Simulation summary

* Ac₄SeS₃Cl₄ [P4̄3m]: hybrid DFT (HSE06) (remark: doubtful: it includes the strain energy of another functional's geometry) excess enthalpy over a mechanical mixture of F4̄3m AcSCl and F4̄3m AcSeCl 2.626 meV per atom